Calculated properties

Calculations on Cd1 Cs1 H5 K2 (I4/mcm, No. 140) with r2SCAN yield a shortest Cd–H distance of 1.84 Å, a shortest K–H distance of 2.82 Å and a shortest Cs–H distance of 3.02 Å.
With r2SCAN+rVV10, we obtain for Cr1 Nb2 Te6 (C2/m, No. 12) a shortest Cr–Te distance of 2.71 Å and a shortest Nb–Te distance of 2.78 Å.